LDA predicts that the (100) surface plane of Ga$_2$ZnV (I$\bar{4}$m2) (t$_{film}$ = 3.6 Å) (remark: doubtful: it includes the strain energy of another functional's geometry) has a surface energy γ of 2.19 J/m^2.
HSE12s gives the (100) surface of Pt2AuZn6 (C2/m) (8.1 Å film) (remark: doubtful: it includes the strain energy of another functional's geometry) a surface energy γ of 1.45 J/m^2.
HSE gives the (110) surface plane of AlNiMoTa (F$\bar{4}$3m) (t$_{film}$ = 4.3 Å) (remark: doubtful: it includes the strain energy of another functional's geometry) a surface energy γ of 2.20 J/m^2.
PET-MAD-S 1.6 (machine-learned potential) gives the (10$\bar{1}$0) surface plane of In$_3$Ir$_2$Ti$_3$ (P$\bar{6}$2m) (t$_{film}$ = 6.3 Å) a surface energy γ of 2.07 J/m^2.
GGA-PBEsol predicts that the (010) surface plane of CoTiP (Pnma) (t$_{film}$ = 5.3 Å) has a surface energy γ of 2.96 J/m^2.
WC gives the (100) surface plane of In$_2$PdPtBa (P4/nmm) (t$_{film}$ = 7.1 Å) (remark: doubtful: it includes the strain energy of another functional's geometry) a surface energy γ of 0.91 J/m^2.
PET-MAD-S 1.6 (machine-learned potential) predicts that the (11$\bar{2}$0) surface plane of CsGeBiBr$_6$ (P312) (t$_{film}$ = 14.5 Å) has a surface energy γ of 0.13 J/m^2.
r²SCAN predicts that the (100) surface of B2NP (Pmn21) (7.2 Å film) has a surface energy γ of 0.18 J/m^2.